We ran PBEsol on As_Si (site 6 of 8) in rhombohedral Mo2Co2Ni3Si8 in R3m (1 in 24) and found that its substitution energy is 0.43 eV. We ran HSE06 on a Zn-for-B substitution (next to 1 F and 3 O) in BiB₂O₄F in #145 (1 of 6 replaced) and found that its substitution energy is 5.47 eV.